compound & space group & system & theory & remark & result \\
\hline
TaW$_{3}$Co$_{8}$ & P$\bar{4}$m2 & - & HSE & - & density of states N(E) averaged over approximately E$_{F}$ ± 0.4 eV 0.487 states/eV per atom; spin polarisation in the vicinity of the Fermi level 3.08 %; highest spin magnetic moment among all atomic sites 2.106 μ_B \\
AuAg$_{2}$Te$_{2}$ & C2/m & +1.2% (010) biaxial strain & mBEEF & - & density of states N(E) averaged over approximately E$_{F}$ ± 0.2 eV 0.252 states/eV per atom \\
body-centered cubic V & - & [111] axis strained uniaxially by +0.75% & rSCAN & - & density of states N(E) averaged over approximately E$_{F}$ ± 0.2 eV 1.662 states/eV per atom; Fermi velocity averaged over the Fermi surface 4.140 10⁵ m/s \\
trigonal Pd2AuTe6 & P-31c, No. 163 & - & r2SCAN+SOC & doubtful: it includes the strain energy of another functional's geometry & formation energy -0.23 eV per atom \\